We ran r2SCAN+SOC on holes in Na2H4Te2O7 [P-1] and found that its Seebeck coefficient at 300 K and a carrier concentration of 1e+18 cm⁻³ is 717 uV/K, its Seebeck coefficient at 300 K and a carrier concentration of 1e+19 cm⁻³ is 519 uV/K, its Seebeck coefficient at 300 K and a carrier concentration of 1e+20 cm⁻³ is 322 uV/K and its Seebeck coefficient at 300 K and a carrier concentration of 1e+21 cm⁻³ is 127 uV/K.
When conduction-band electrons in TlScMo<sub>2</sub>O<sub>8</sub> [P-3m1, trigonal] is calculated with HSE06+SOC, the Seebeck coefficient at 300 K and a carrier concentration of 1e+18 cm⁻³ is -647 uV/K, the Seebeck coefficient at 300 K and a carrier concentration of 1e+19 cm⁻³ is -450 uV/K, the Seebeck coefficient at 300 K and a carrier concentration of 1e+20 cm⁻³ is -255 uV/K and the Seebeck coefficient at 300 K and a carrier concentration of 1e+21 cm⁻³ is -75 uV/K.
When holes in ZnIn2SnAs4 [I-42m] is calculated with r2SCAN+SOC (remark: The undoped crystal's own electrons and holes change the coefficient by 10 μV/K or more up to 10¹⁸ per cm³ at 300 K, up to 10¹⁹ at 600 K and up to 10¹⁹ at 900 K, and the second set's often at heavier doping and lower temperature too. Those values, of which some even have their sign reversed, hang on the gap, and on giving electrons and holes the same relaxation time. r2SCAN usually makes a gap too narrow. HSE06 gives these bands a gap of 0.49 eV), the Seebeck coefficient at 300 K and a carrier concentration of 1e+18 cm⁻³ is 379 uV/K, the Seebeck coefficient at 300 K and a carrier concentration of 1e+19 cm⁻³ is 248 uV/K, the Seebeck coefficient at 300 K and a carrier concentration of 1e+20 cm⁻³ is 103 uV/K and the Seebeck coefficient at 300 K and a carrier concentration of 1e+21 cm⁻³ is 40 uV/K.
When conduction-band electrons in ordered Mg<sub>0.5</sub>Cd<sub>0.5</sub>Se [Pmc2<sub>1</sub>, orthorhombic] is calculated with r2SCAN+SOC, the Seebeck coefficient at 300 K and a carrier concentration of 1e+18 cm⁻³ is -272 uV/K, the Seebeck coefficient at 300 K and a carrier concentration of 1e+19 cm⁻³ is -106 uV/K and the Seebeck coefficient at 300 K and a carrier concentration of 1e+20 cm⁻³ is -28 uV/K.